When Ti-doped Σ5 (310)[001] symmetric tilt grain boundary of bcc Mo (most favorable segregation site, 1 solute per 0.78 nm²) is calculated with DFT-r2SCAN, the shortest Ti-Mo distance from the solute is 2.65 Å, the Bader charge of the Ti solute is 1.19 e and the Voronoi volume of the Ti solute is 15.7 Å³.